Relaxed structures from a DFT study of InAs (F-43m); in uniaxial strain normal to (100)

They can include metastable forms, forms that only their symmetry keeps from distorting, and reference structures, such as a clean host or a free molecule. Many lattices were held, and may come from another functional.

The crystal (InAs), relaxed in r2SCAN with its uniaxial tensile strain held at 1.2% and no other strain:
{"group": "I-4m2", "cell": {"a": 4.32, "c": 6.183}, "sites": [["As", "2d", 0, 0.5, 0.75], ["In", "2a", 0, 0, 0]]}

The crystal (InAs), relaxed in r2SCAN with its uniaxial tensile strain held at 3% and no other strain:
{"group": "I-4m2", "cell": {"a": 4.32, "c": 6.293}, "sites": [["As", "2d", 0, 0.5, 0.75], ["In", "2a", 0, 0, 0]]}

The crystal (InAs), relaxed in r2SCAN with its uniaxial tensile strain held at 6% and no other strain:
{"group": "I-4m2", "cell": {"a": 4.32, "c": 6.477}, "sites": [["As", "2d", 0, 0.5, 0.75], ["In", "2a", 0, 0, 0]]}

The crystal (InAs), relaxed in r2SCAN with its uniaxial tensile strain held at 9% and no other strain:
{"group": "I-4m2", "cell": {"a": 4.32, "c": 6.66}, "sites": [["As", "2d", 0, 0.5, 0.75], ["In", "2a", 0, 0, 0]]}

The crystal (InAs), relaxed in r2SCAN with its uniaxial tensile strain held at 12% and no other strain:
{"group": "I-4m2", "cell": {"a": 4.32, "c": 6.843}, "sites": [["As", "2d", 0, 0.5, 0.75], ["In", "2a", 0, 0, 0]]}

The crystal (InAs), relaxed in r2SCAN with its uniaxial tensile strain held at 15% and no other strain:
{"group": "I-4m2", "cell": {"a": 4.32, "c": 7.027}, "sites": [["As", "2d", 0, 0.5, 0.75], ["In", "2a", 0, 0, 0]]}

The crystal (InAs), relaxed in r2SCAN with its uniaxial tensile strain held at 18% and no other strain:
{"group": "I-4m2", "cell": {"a": 4.32, "c": 7.21}, "sites": [["As", "2d", 0, 0.5, 0.75], ["In", "2a", 0, 0, 0]]}

The crystal (InAs), relaxed in r2SCAN with its uniaxial tensile strain held at 21% and no other strain:
{"group": "I-4m2", "cell": {"a": 4.32, "c": 7.393}, "sites": [["As", "2d", 0, 0.5, 0.75], ["In", "2a", 0, 0, 0]]}

The crystal (InAs), relaxed in r2SCAN with its uniaxial tensile strain held at 24% and no other strain:
{"group": "I-4m2", "cell": {"a": 4.32, "c": 7.576}, "sites": [["As", "2d", 0, 0.5, 0.75], ["In", "2a", 0, 0, 0]]}

The crystal (InAs), relaxed in r2SCAN with its uniaxial tensile strain held at 27% and no other strain:
{"group": "I-4m2", "cell": {"a": 4.32, "c": 7.76}, "sites": [["As", "2d", 0, 0.5, 0.75], ["In", "2a", 0, 0, 0]]}

The crystal (InAs), relaxed in r2SCAN with its uniaxial tensile strain held at 30% and no other strain:
{"group": "I-4m2", "cell": {"a": 4.32, "c": 7.943}, "sites": [["As", "2d", 0, 0.5, 0.75], ["In", "2a", 0, 0, 0]]}

The crystal (InAs), relaxed in r2SCAN with its uniaxial tensile strain held at 33% and no other strain:
{"group": "I-4m2", "cell": {"a": 4.32, "c": 8.126}, "sites": [["As", "2d", 0, 0.5, 0.75], ["In", "2a", 0, 0, 0]]}

The crystal (InAs), relaxed in r2SCAN with its uniaxial tensile strain held at 36% and no other strain:
{"group": "I-4m2", "cell": {"a": 4.32, "c": 8.31}, "sites": [["As", "2d", 0, 0.5, 0.75], ["In", "2a", 0, 0, 0]]}

The crystal (InAs), relaxed in r2SCAN with its uniaxial tensile strain held at 39% and no other strain:
{"group": "I-4m2", "cell": {"a": 4.32, "c": 8.493}, "sites": [["As", "2d", 0, 0.5, 0.75], ["In", "2a", 0, 0, 0]]}

The crystal (InAs), relaxed in r2SCAN with its uniaxial tensile strain held at 42% and no other strain:
{"group": "I-4m2", "cell": {"a": 4.32, "c": 8.676}, "sites": [["As", "2d", 0, 0.5, 0.75], ["In", "2a", 0, 0, 0]]}

The crystal (InAs), relaxed in r2SCAN with its uniaxial tensile strain held at 45% and no other strain:
{"group": "I-4m2", "cell": {"a": 4.32, "c": 8.86}, "sites": [["As", "2d", 0, 0.5, 0.75], ["In", "2a", 0, 0, 0]]}

The crystal (InAs), relaxed in PBEsol with its uniaxial tensile strain held at 1.2% and no other strain:
{"group": "I-4m2", "cell": {"a": 4.304, "c": 6.16}, "sites": [["As", "2d", 0, 0.5, 0.75], ["In", "2a", 0, 0, 0]]}

The crystal (InAs), relaxed in PBEsol with its uniaxial tensile strain held at 3% and no other strain:
{"group": "I-4m2", "cell": {"a": 4.304, "c": 6.269}, "sites": [["As", "2d", 0, 0.5, 0.75], ["In", "2a", 0, 0, 0]]}

The crystal (InAs), relaxed in PBEsol with its uniaxial tensile strain held at 6% and no other strain:
{"group": "I-4m2", "cell": {"a": 4.304, "c": 6.452}, "sites": [["As", "2d", 0, 0.5, 0.75], ["In", "2a", 0, 0, 0]]}

The crystal (InAs), relaxed in PBEsol with its uniaxial tensile strain held at 9% and no other strain:
{"group": "I-4m2", "cell": {"a": 4.304, "c": 6.634}, "sites": [["As", "2d", 0, 0.5, 0.75], ["In", "2a", 0, 0, 0]]}

The crystal (InAs), relaxed in PBEsol with its uniaxial tensile strain held at 12% and no other strain:
{"group": "I-4m2", "cell": {"a": 4.304, "c": 6.817}, "sites": [["As", "2d", 0, 0.5, 0.75], ["In", "2a", 0, 0, 0]]}

The crystal (InAs), relaxed in PBEsol with its uniaxial tensile strain held at 15% and no other strain:
{"group": "I-4m2", "cell": {"a": 4.304, "c": 6.999}, "sites": [["As", "2d", 0, 0.5, 0.75], ["In", "2a", 0, 0, 0]]}

The crystal (InAs), relaxed in PBEsol with its uniaxial tensile strain held at 18% and no other strain:
{"group": "I-4m2", "cell": {"a": 4.304, "c": 7.182}, "sites": [["As", "2d", 0, 0.5, 0.75], ["In", "2a", 0, 0, 0]]}

The crystal (InAs), relaxed in PBEsol with its uniaxial tensile strain held at 21% and no other strain:
{"group": "I-4m2", "cell": {"a": 4.304, "c": 7.365}, "sites": [["As", "2d", 0, 0.5, 0.75], ["In", "2a", 0, 0, 0]]}

The crystal (InAs), relaxed in PBEsol with its uniaxial tensile strain held at 24% and no other strain:
{"group": "I-4m2", "cell": {"a": 4.304, "c": 7.547}, "sites": [["As", "2d", 0, 0.5, 0.75], ["In", "2a", 0, 0, 0]]}

The crystal (InAs), relaxed in PBEsol with its uniaxial tensile strain held at 27% and no other strain:
{"group": "I-4m2", "cell": {"a": 4.304, "c": 7.73}, "sites": [["As", "2d", 0, 0.5, 0.75], ["In", "2a", 0, 0, 0]]}

The crystal (InAs), relaxed in PBEsol with its uniaxial tensile strain held at 30% and no other strain:
{"group": "I-4m2", "cell": {"a": 4.304, "c": 7.912}, "sites": [["As", "2d", 0, 0.5, 0.75], ["In", "2a", 0, 0, 0]]}

The crystal (InAs), relaxed in PBEsol with its uniaxial tensile strain held at 33% and no other strain:
{"group": "I-4m2", "cell": {"a": 4.304, "c": 8.095}, "sites": [["As", "2d", 0, 0.5, 0.75], ["In", "2a", 0, 0, 0]]}

The crystal (InAs), relaxed in PBEsol with its uniaxial tensile strain held at 36% and no other strain:
{"group": "I-4m2", "cell": {"a": 4.304, "c": 8.278}, "sites": [["As", "2d", 0, 0.5, 0.75], ["In", "2a", 0, 0, 0]]}

The crystal (InAs), relaxed in PBEsol with its uniaxial tensile strain held at 39% and no other strain:
{"group": "I-4m2", "cell": {"a": 4.304, "c": 8.46}, "sites": [["As", "2d", 0, 0.5, 0.75], ["In", "2a", 0, 0, 0]]}

The crystal (InAs), relaxed in PBEsol with its uniaxial tensile strain held at 42% and no other strain:
{"group": "I-4m2", "cell": {"a": 4.304, "c": 8.643}, "sites": [["As", "2d", 0, 0.5, 0.75], ["In", "2a", 0, 0, 0]]}

The crystal (InAs), relaxed in PBEsol with its uniaxial tensile strain held at 45% and no other strain:
{"group": "I-4m2", "cell": {"a": 4.304, "c": 8.825}, "sites": [["As", "2d", 0, 0.5, 0.75], ["In", "2a", 0, 0, 0]]}

The crystal (InAs), relaxed in RPBE with its uniaxial tensile strain held at 1.2% and no other strain:
{"group": "I-4m2", "cell": {"a": 4.423, "c": 6.33}, "sites": [["As", "2d", 0, 0.5, 0.75], ["In", "2a", 0, 0, 0]]}

The crystal (InAs), relaxed in RPBE with its uniaxial tensile strain held at 3% and no other strain:
{"group": "I-4m2", "cell": {"a": 4.423, "c": 6.443}, "sites": [["As", "2d", 0, 0.5, 0.75], ["In", "2a", 0, 0, 0]]}

The crystal (InAs), relaxed in RPBE with its uniaxial tensile strain held at 6% and no other strain:
{"group": "I-4m2", "cell": {"a": 4.423, "c": 6.63}, "sites": [["As", "2d", 0, 0.5, 0.75], ["In", "2a", 0, 0, 0]]}

The crystal (InAs), relaxed in RPBE with its uniaxial tensile strain held at 9% and no other strain:
{"group": "I-4m2", "cell": {"a": 4.423, "c": 6.818}, "sites": [["As", "2d", 0, 0.5, 0.75], ["In", "2a", 0, 0, 0]]}

The crystal (InAs), relaxed in RPBE with its uniaxial tensile strain held at 12% and no other strain:
{"group": "I-4m2", "cell": {"a": 4.423, "c": 7.006}, "sites": [["As", "2d", 0, 0.5, 0.75], ["In", "2a", 0, 0, 0]]}

The crystal (InAs), relaxed in RPBE with its uniaxial tensile strain held at 15% and no other strain:
{"group": "I-4m2", "cell": {"a": 4.423, "c": 7.193}, "sites": [["As", "2d", 0, 0.5, 0.75], ["In", "2a", 0, 0, 0]]}

The crystal (InAs), relaxed in RPBE with its uniaxial tensile strain held at 18% and no other strain:
{"group": "I-4m2", "cell": {"a": 4.423, "c": 7.381}, "sites": [["As", "2d", 0, 0.5, 0.75], ["In", "2a", 0, 0, 0]]}

The crystal (InAs), relaxed in RPBE with its uniaxial tensile strain held at 21% and no other strain:
{"group": "I-4m2", "cell": {"a": 4.423, "c": 7.569}, "sites": [["As", "2d", 0, 0.5, 0.75], ["In", "2a", 0, 0, 0]]}

The crystal (InAs), relaxed in RPBE with its uniaxial tensile strain held at 24% and no other strain:
{"group": "I-4m2", "cell": {"a": 4.423, "c": 7.756}, "sites": [["As", "2d", 0, 0.5, 0.75], ["In", "2a", 0, 0, 0]]}

The crystal (InAs), relaxed in RPBE with its uniaxial tensile strain held at 27% and no other strain:
{"group": "I-4m2", "cell": {"a": 4.423, "c": 7.944}, "sites": [["As", "2d", 0, 0.5, 0.75], ["In", "2a", 0, 0, 0]]}

The crystal (InAs), relaxed in RPBE with its uniaxial tensile strain held at 30% and no other strain:
{"group": "I-4m2", "cell": {"a": 4.423, "c": 8.132}, "sites": [["As", "2d", 0, 0.5, 0.75], ["In", "2a", 0, 0, 0]]}

The crystal (InAs), relaxed in RPBE with its uniaxial tensile strain held at 33% and no other strain:
{"group": "I-4m2", "cell": {"a": 4.423, "c": 8.319}, "sites": [["As", "2d", 0, 0.5, 0.75], ["In", "2a", 0, 0, 0]]}

The crystal (InAs), relaxed in RPBE with its uniaxial tensile strain held at 36% and no other strain:
{"group": "I-4m2", "cell": {"a": 4.423, "c": 8.507}, "sites": [["As", "2d", 0, 0.5, 0.75], ["In", "2a", 0, 0, 0]]}

The crystal (InAs), relaxed in RPBE with its uniaxial tensile strain held at 39% and no other strain:
{"group": "I-4m2", "cell": {"a": 4.423, "c": 8.695}, "sites": [["As", "2d", 0, 0.5, 0.75], ["In", "2a", 0, 0, 0]]}

The crystal (InAs), relaxed in RPBE with its uniaxial tensile strain held at 42% and no other strain:
{"group": "I-4m2", "cell": {"a": 4.423, "c": 8.882}, "sites": [["As", "2d", 0, 0.5, 0.75], ["In", "2a", 0, 0, 0]]}

The crystal (InAs), relaxed in RPBE with its uniaxial tensile strain held at 45% and no other strain:
{"group": "I-4m2", "cell": {"a": 4.423, "c": 9.07}, "sites": [["As", "2d", 0, 0.5, 0.75], ["In", "2a", 0, 0, 0]]}
